Computed values

| Formula | Symmetry | Case | Method | Remark | Result |
|---|---|---|---|---|---|
| Re | P63/mmc, #194 | germanium diffusion via vacancies, on the Re sublattice, in a pair with one Re vacancy | RPBE on r2SCAN geometries | not checked against measurements | Em (3D) 1.67 eV; E_saddle,max (solute hops) − E_min (solute–vacancy pair) 0.74 eV; solute–vacancy binding enthalpy at 0 K (positive when the pair is bound) 0.38 eV |
| TiB2 | P6/mmm, #191 | cadmium diffusion via vacancies, on the Ti sublattice, in a pair with one Ti vacancy | DFT-r2SCAN | not checked against measurements; activation energies built on it missed their lab check | activation energy for migration within the (001) plane 5.44 eV; upper bound on the 3D migration barrier 8.76 eV; E_saddle,max (solute hops) − E_min (solute–vacancy pair) 1.07 eV |
| Mo2C | Pbcn | Rh migration by the interstitial mechanism, axes a < c < b | optB86b-vdW on r2SCAN geometries | not checked against measurements | Em along [001] 1.05 eV; Em (3D) 1.63 eV; transition-state solution energy of Rh, highest saddle, vs. elemental bulk Rh 5.86 eV |
| diffusion of the pair of substitutional Mg and a vacancy on Si sites in bulk tetragonal MoSi2 | - | - | DFT-PBEsol | the same calculation in r2SCAN missed its lab check | diffusion barrier 0.83 eV |
| MoP | P-6m2, #187 | rhodium interstitial migration | PBEsol on r2SCAN geometries | not checked against measurements | Em along [001] 1.86 eV; Em (3D) 2.40 eV; transition-state solution energy of Rh, highest saddle, vs. elemental bulk Rh 6.49 eV |
| interstitial H hopping along the (11-22) twin boundary in WC-type TaN | - | - | DFT-r2SCAN | not checked against measurements | Em along [1-100] 2.49 eV; Em along [11-2-3] 0.38 eV; migration barrier along the easiest direction, referenced to bulk -1.75 eV; migration barrier in the easiest direction minus the bulk's, plus the segregation energy -3.27 eV |
| Ti2AlN | P63/mmc, #194 | cadmium diffusion via vacancies, on the Al sublattice, in a pair with one Al vacancy | optB86b-vdW on r2SCAN geometries | not checked against measurements; activation energies built on it missed their lab check | activation energy for migration within the (001) plane 0.71 eV; E_saddle,max (solute hops) − E_min (solute–vacancy pair) 0.63 eV |
| RhSi | Pnma, #62 | chromium diffusion via vacancies, substitutional on the Rh site, paired with a Rh vacancy, b < a < c setting | DFT-r2SCAN | not checked against measurements; an upper bound; activation energies built on it missed their lab check | Em along [010] 3.07 eV; in-plane (001) migration barrier, upper bound 3.24 eV; upper bound on the 3D migration barrier 3.43 eV; E_saddle,max (solute hops) − E_min (solute–vacancy pair) 2.30 eV |